An O atom (bonded to 3 Ga; 1.66 Å from the defect) at interstitial H (charge -1; as a hydroxyl; nearest metals Ga at 2.4 Å, In at 2.5 Å, In at 2.6 Å, Ga at 2.6 Å and Ga at 2.8 Å) in amorphous In-Ga oxide (In:Ga = 1:1) was studied in LAK on r2SCAN geometries (remark: such values missed their lab check; a learned potential made the glass; it may ionize in a larger cell; metals trap two of the electrons, and in HSE06 such forms are almost never as stable as charge +1; includes a lasting rearrangement of the glass), where its quadrupole coupling C_Q of ¹⁷O equals 4.55 MHz.
O_i near the a-HfO2/a-InGa3Zn2O8 interface (interface 2, 0.0 Å deep in a-HfO2, charge +2 bonded to 2 O, charge -2 bonded to 2 Hf + 1 In + 1 Zn) was studied in HISS (remark: one site in one model; shallow levels aren't counted; includes a wider rearrangement of the stack; the defect moves or rebonds away from this site; its depth differs with its charge), where its stable charge with the Fermi level at the VBM of amorphous InGa3Zn2O8 equals 2 e and its stable charge with the Fermi level at the CBM of amorphous InGa3Zn2O8 equals -2 e.
An O atom (bonded to 1 In, 1 Ga and 2 Zn; 3.90 Å from the defect) at an O vacancy (charge 0; the missing O was bonded to 1 In, 1 Ga and 1 Zn; nearest metals Ga at 1.5 Å, In at 1.8 Å, Zn at 2.5 Å, Ga at 3.3 Å and Ga at 3.5 Å) in amorphous oxide with a metal composition of In:Ga:Zn = 1:4:1 was studied in DFT (r2SCAN) (remark: such values missed their lab check; a learned potential made the glass), where its quadrupole coupling C_Q of ¹⁷O equals -2.57 MHz and its field-gradient asymmetry η equals 0.72.
Within rev-vdW-DF2, solid La(thd)3(bipy) (hypothetical P-1 molecular crystal with 2 formula units in the primitive cell, packing taken from the Dy analog) (remark: this method missed its lab check on differences between like compounds) is found to have a change in zero-point energy on sublimation of -6.0 kJ/mol.
Within PBEsol (partly with r2SCAN force constants) + T-matrix and Boltzmann transport, Sr on Si's site in β-Si3N4 (P63/m) (charge -2, Sr relaxed off the site, like an interstitial beside a vacancy, no free-carrier scattering, 1e20 defects/cm³) (remark: the same calculation in r2SCAN missed its lab check on dopants that give free carriers; the defect's scattering is probably a little low; this method makes the pure crystal's conductivity far too high) is found to have a mean phonon-defect scattering rate (2 THz) of 5.3 ns⁻¹, a mean phonon-defect scattering rate (3 THz) of 55 ns⁻¹, a mean phonon-defect scattering rate (4 THz) of 110 ns⁻¹, a mean phonon-defect scattering rate (6 THz) of 190 ns⁻¹, a mean phonon-defect scattering rate (8 THz) of 240 ns⁻¹ and a mean phonon-defect scattering rate (12 THz) of 200 ns⁻¹.
A lattice Mo atom given an initial recoil energy in moly disulfide (MoS2) (2H polytype, coordinated by 6 S, 150-atom supercell, T = 0 K, r2SCAN+rVV10 lattice parameters, recoil direction about 3° from [0001] and 48° from the direction to a bonded neighbor, impact parameter 0.2 Å with the S atom 4.7 Å ahead) was studied in r2SCAN molecular dynamics, where its greatest kinetic energy of any other atom (after a recoil of 6.91 eV) equals 0.8 eV, its greatest kinetic energy of any other atom (after a recoil of 11.9 eV) equals 1.4 eV, its greatest kinetic energy of any other atom (after a recoil of 14.3 eV) equals 2.6 eV, its greatest kinetic energy of any other atom (after a recoil of 15.7 eV) equals 1.9 eV and its greatest kinetic energy of any other atom (after a recoil of 17.2 eV) equals 2.7 eV.
the reaction Cu(hfac)(cod)* → Cu(CF3C(O)CC(CF3)O)(cod)* + H* on Al-terminated θ-CuAl2(001) precovered with 3.8 C2H5 per nm² (1.83 nm² cell, cod: 1,5-cyclooctadiene, hfac: hexafluoroacetylacetonate) was studied in r2SCAN+rVV10//rev-vdW-DF2 (remark: the same calculation in rev-vdW-DF2 missed its lab check on clean surfaces' barriers; the surface itself rearranges; the layer rearranges into a higher form than its reference, and a lower one may exist; it binds differently on the clean surface), where its energy of the transition state less that on the clean surface, both relative to the gas equals 0.60 eV.
Within DFT (r2SCAN), an O atom (bonded to 3 Ga; 3.48 Å from the defect) at an O vacancy (charge 0; the missing O was bonded to 3 Ga; nearest metals Ga at 1.4 Å, Ga at 1.9 Å, Ga at 2.7 Å, Zn at 3.2 Å and Ga at 3.5 Å) in amorphous Ga-Zn-O with Ga:Zn = 2:1 (remark: such values missed their lab check; a learned potential made the glass; the sign means little, as η is near 1) is found to have a quadrupole coupling C_Q of ¹⁷O of 5.17 MHz and a field-gradient asymmetry η of 0.90.
An In atom (bonded to 6 O; 3.84 Å from the defect) at interstitial H (charge -1; as H on metal; nearest metals Zn at 1.6 Å, In at 1.9 Å, Zn at 2.2 Å, In at 3.2 Å and In at 3.2 Å) in amorphous In-Zn oxide (In:Zn = 1:1) was studied in DFT (r2SCAN) (remark: not checked against measurements; a learned potential made the glass; usually not the lowest form at this charge; without the cell's charged background, about 0.2 eV higher per unit of positive charge; with the core hole its sign may differ), where its initial-state In 1s binding-energy shift (relative to its element's mean in the defect-free film) equals -0.09 eV and its initial-state In 1s binding-energy shift (relative to the same atom without the defect) equals -0.15 eV.
A gain peak (mostly the scissor of CH2 bonded to C and Ru) in the infrared difference spectrum (after less before, reacting groups only, field normal to the surface, 20 cm-1 line width) of the step Pt(MeCp)Me3 → C9H15Pt* + H* (Pt(MeCp)Me3 dissociates at a C-H bond of the ring's methyl) on Ru(0001) with 0.25 ML of O in hcp hollows, (2×2) (A_cell = 1.0 nm²) was studied in r2SCAN+rVV10 (remark: such values missed their lab check in r2SCAN+rVV10; the product may have lower forms), where its harmonic wavenumber equals 1400 cm-1.
An ordered monolayer of the alcohol C8H18O (R-OH → RO* + ½ H2, R = octyl) on pristine (110) facet of Mo (areal density 3.58 nm⁻², 1-molecule supercell) was studied in BEEF-vdW on rev-vdW-DF2 geometries (remark: this kind of calculation missed its lab check; such changes were mostly too negative), where its change in work function on coating equals -1.57 eV.
The complex formed by a Cl atom occupying an O lattice site and a Nb atom occupying a Zr lattice site in m-zirconium(IV) oxide (charge -2, on the O site with 3 Zr at 2.05 to 2.16 Å, atom: Cl with 3 Zr at 2.45 to 3.27 Å, 1 Nb at 2.46 Å and 8 O at 2.67 to 3.14 Å, part of the defect) was studied in r2SCAN ΔSCF (remark: such values missed their lab check, which had only other elements), where its core-level Cl 2p binding-energy shift (relative to Cl on O's site at charge +1) equals -0.95 eV, its initial-state part of the Cl 2p shift (relative to Cl on O's site at charge +1) equals -0.82 eV and its final-state (screening) part of the Cl 2p shift (relative to Cl on O's site at charge +1) equals -0.13 eV.
The reaction AlMe3 → AlMe2* + Me* (dissociative adsorption) on bare α-quartz SiO2(0001), closed by siloxane bridges (1.44 nm² cell) was studied in r2SCAN+rVV10 (remark: one edge is a state of the slab's back), where its highest occupied level of the slab (before the step, relative to vacuum) equals -8.78 eV and its lowest unoccupied level of the slab (before the step, relative to vacuum) equals -2.26 eV.
Within PBEsol at r2SCAN's lattice, the complex formed by a Si atom occupying a Ge lattice site and a H interstitial defect in rutile germanium(IV) oxide (P42/mnm) (charge state +1, Cs symmetry) is found to have a bond length H-O (at the defect) of 1.013 Å, a distance H···O (to the nearest acceptor that the defect's H faces) of 1.846 Å and a mean distance from Si to 3 O neighbours (for the defect's Si) of 1.755 Å.
The complex formed by a Zn atom occupying a Ga lattice site and a Ga vacancy in gallium mononitride (GaN) (charge -1, spin 3/2, about C1 symmetry, nucleus: Ga with 4 N at 1.93 to 1.95 Å, 5.16 Å from the atom with the most spin) was studied in r2SCAN on HSE06 geometries, where its net spin on the atom (in its Voronoi cell) equals -0.005 electrons.
a single Cu adatom at a close-packed step of Au(100) was studied in r2SCAN+rVV10 (remark: this method missed its lab check on metal adatoms), where its adsorption energy at the step's foot, from the free atom (negative if bound) equals -3.788 eV.